Calculated properties

| formula | symmetry | case | method | remark | result |
|---|---|---|---|---|---|
| B₈MoNbZr₂ | Pmmm, no. 47 | - | PET-OMat-S (machine-learned potential) | - | Hill shear modulus 199.7 GPa; Young's modulus (Voigt–Reuss–Hill average) 474.4 GPa; Poisson's ratio νH in the Hill approximation 0.188; longitudinal acoustic velocity (polycrystalline average) 8.900 km s⁻¹; vt (polycrystal) 5.518 km s⁻¹; Debye temperature from elastic constants 850.5 K |
| Ba₂NbO₆Ti | P4/mmm, no. 123 | at 10 GPa | DFT-PBEsol | - | dilatation ΔV/V -4.817 % |
| Ge₃N₁₆Si₉ | P1, no. 1 | - | DFT-PBE | - | longest N–neighbour distance in the first coordination sphere 1.869 Å |
| BaCaHf2O6 | P4/mmm | - | MACE-MPA-0 (machine-learned potential) | - | volume per atom 14 Å^3/atom |
| Cs2PdC2 | P-3m1 | - | DFT-PBEsol | - | me* 0.45 m_e |
| Mo2SiGe3 | Pm | at 5 GPa | DFT-r2SCAN | - | volume per atom 15 Å^3/atom |
| C | - | two-dimensional (2D) nanosheet, +3% biaxial strain in its plane | DFT-PBE | doubtful | WF 4.6 eV |
| Ge₂Pd₆Si | P6̄, no. 174 | - | PET-OMat-S (machine-learned potential) | without LO-TO splitting | highest Γ-point phonon frequency 303 cm⁻¹ |
| AlGaN₃Sc | P3m1, no. 156 | - | DFT-PBE | - | directional harmonic mean hole mass ⟨1/mh*⟩⁻¹ 0.682 m_e |
| Ga₄SSe₃ | P3m1, no. 156 | -1.5% biaxial strain in the (0001) plane | r2SCAN+D3(BJ) | - | strain perpendicular to the (0001) plane 0.695 % |
| AlCuTe₂ | P3m1, no. 156 | at 2 GPa | MACE-MPA-0 (machine-learned potential) | without LO-TO splitting | highest Γ-point phonon frequency 343 cm⁻¹ |
| Ag₂BiO₆P | R3, no. 146 | -1.2% uniaxial strain along [0001] | SevenNet-l3i5 (machine-learned potential) | - | volume per atom 13 Å^3/atom |